crystal	space group	system	theory	remark	result	expt.
body-centered cubic Sn	-	external pressure of 0.5 GPa	PBE	-	density 7.194 g/cm³; mean distance to the nearest neighbour 3.290 Å; shortest distance from Sn to another atom 3.290 Å	Sn (white tin, I41/amd) at ambient pressure: density 7.3 g/cm³ (293 K)
BiSbSeTe2	-	sheet	HSE03	doubtful	electron affinity 4.45 eV	-
Al4P3N	P-43m, No. 215	-	PBEsol	-	mean electron mass 0.21 electron masses	-
GaN	P63/mmc	-	WC	-	energy relative to the zinc blende structure 569.7 meV/atom	-
InAlAsSb	R3m	-0.5% uniaxial strain along [0001]	PBE	-	lattice constant a 4.400 Å; lattice constant c 21.30 Å; density 4.721 g/cm³; mean distance to the nearest neighbour 2.582 Å; shortest distance from Sb to its first shell of neighbours 2.691 Å; longest distance from Sb to its first shell of neighbours 2.858 Å	-
Fe3Se4	C2/m, No. 12	(010) in-plane biaxial strain of -1.6%	PBEsol	-	density of states within about 0.2 eV of the Fermi level 0.876 states/eV per atom; spin polarisation near the Fermi level -12.78 %; largest spin moment on one atom 1.011 μB	unstrained Fe3Se4 (monoclinic, pseudo NiAs type, C2/m): ordered moment 2.89 μB (powder, for Fe, 4.2 K, Fe(1) site, 2(c), neutron diffraction)
ordered Sn0.4Si0.6	Imm2, No. 44	(100) in-plane biaxial strain of +1%	LDA	-	density of states within about 0.2 eV of the Fermi level 0.058 states/eV per atom; energy relative to the unstrained cell 2.472 meV/atom; mean in-plane stress, positive in tension 1.403 GPa	-
GaInEu2O5	Ima2, No. 46	-	PBE+U	-	energy of formation -2.59 eV per atom	-
Co9EuP4	I4/mcm, No. 140	-	PBE+U	-	largest spin moment on one atom 6.680 μB	-
WTiCSi	R3m, No. 160	-	r²SCAN	-	volume 13.1 Å³ per atom	-
NiRuSi4	R-3m, No. 166	-	r2SCAN+rVV10	-	density of states within about 0.2 eV of the Fermi level 0.326 states/eV per atom	-
CrPb2Tl2O6	I4/mmm, No. 139	-	PBE	-	energy of formation -1.02 eV per atom	-
CoRuSi4	R-3m, No. 166	external pressure of 3 GPa	PBE	-	lattice constant a 3.734 Å; lattice constant c 20.47 Å; density 5.489 g/cm³; mean distance to the nearest neighbour 2.311 Å; shortest distance from Co to its first shell of neighbours 2.260 Å; longest distance from Co to its first shell of neighbours 2.321 Å	-
Bi4AsO4Br	C2/m, No. 12	external pressure of 2 GPa	PBE	-	longest distance from Bi to its first shell of neighbours 2.407 Å; change in volume -3.925 %	-
MnLa2Ba2O6	I4/mmm, No. 139	ε_[110] = -0.5%, uniaxial	MACE-MPA-0 (machine-learned potential)	-	energy relative to the unstrained cell 0.147 meV/atom; uniaxial stress, positive in tension -0.526 GPa	-
TiHfPb2O6	Imm2, No. 44	-	HSE06	-	calculated smallest direct gap 4.272 eV	-
Sn2Ge2SSe3	Pm	+1.2% uniaxial strain along [100]	PBEsol0	-	calculated band gap 1.74 eV	-
Lu2AsN2	I4/mmm	at 2 GPa	r²SCAN	-	lattice constant a 3.533 Å; density 9.237 g/cm³; mean distance to the nearest neighbour 2.395 Å; mean distance from the Lu site to its 4 nearest neighbours 2.202 Å	-
Co3RuSi8	Pmmm	-	PBEsol	-	energy of formation -0.51 eV per atom	-
Ga2In2P3Sb	Amm2, No. 38	-	PBEsol+D3	-	energy of formation -0.18 eV per atom	-
TlAlSSe	P4/mmm	-	PBE	-	density of states within about 0.2 eV of the Fermi level 0.431 states/eV per atom; mean Fermi velocity 8.084 10⁵ m/s; shear modulus (Hill average) 15.47 GPa; Young's modulus (Hill average) 42.27 GPa; elastic constant C11 88.74 GPa; elastic constant C12 41.93 GPa	-
LaH2F	P4/mmm	-	PBEsol	-	density 2.719 g/cm³; mean distance to the nearest neighbour 2.302 Å; lattice constant a 4.607 Å; lattice constant c 4.602 Å; mean distance from the La site to its 6 nearest neighbours 2.303 Å	-
AlB2-type ScB2	P6/mmm	-1.5% uniaxial strain along [1-100], other dimensions held	PBEsol	-	mean distance to the nearest neighbour 2.014 Å; shortest distance from B to its first shell of neighbours 1.778 Å; longest distance from B to its first shell of neighbours 1.797 Å	-
fluorite-type MgF2	Fm-3m, No. 225	external pressure of 16 GPa	GW (G₀W₀@LDA)	-	calculated smallest direct gap 12.61 eV	MgF2 (P42/mnm) at ambient pressure: band gap 12.2 eV
SiGe	R-3m	-	HSE06	-	calculated smallest direct gap 1.726 eV	-
BiGaO4	P3121, No. 152	-	PBE	-	density 5.601 g/cm³; mean distance to the nearest neighbour 1.892 Å; lattice constant a 5.298 Å; lattice constant c 12.54 Å; mean distance from the Bi site to its 4 nearest neighbours 2.032 Å	-
BaPdAgIn2	I4mm	-	LAK	-	density of states within about 0.2 eV of the Fermi level 0.539 states/eV per atom	-
GeSb2Te4	R-3m, No. 166	(0001) in-plane biaxial strain of +1%	LDA	doubtful	density of states within about 0.2 eV of the Fermi level 0.350 states/eV per atom	-
3R-MoSSe	R3m	-	PBE+D3(BJ)	-	hole mass (harmonic mean over directions) 0.764 m_e	-
La2SSe2	P-6m2, No. 187	-	PET-MAD-S 1.6+D3(BJ) (machine-learned potential)	-	volume 34.3 Å³ per atom	-
L12 GaFe3	Pm-3m, No. 221	ε = +3% along [001], all other strain components zero	LDA	-	net moment 1.70 μB per atom	-
Ti3SrBa2O9	P4/mmm, No. 123	ε_[100] = -3%, uniaxial	r²SCAN	-	volume 12.3 Å³ per atom	-